[r2SCAN-L] Al8Pt3NiRu4 (I4/mmm, No. 139) (remark: doubtful: it includes the strain energy of another functional's geometry): energy of mixing from RuPtAl2 and RuNiAl2 in the P4/mmm structure = 0.253 meV/atom